First-principles data

barium titanium tin oxide Ba2TiSnO6 in P4mm, Ni_Sn, on 1 of 4 sublattice sites
functional: PBEsol
a: 5.673 Å
unit-cell parameter c: 4.085 Å
avg. dopant–NN distance (6 neighbors): 1.958 Å
relative variation of the volume per atom: -2.695 %

Al4P3N in P-43m, Ge substituting for P, 1 in 12
functional: PBEsol
remark: doubtful: the moment doesn't fit the electron count, so bands are partly filled on this k-mesh
net spin magnetisation per cell: 0.870 μB
max. atomic spin moment ms: 0.210 μB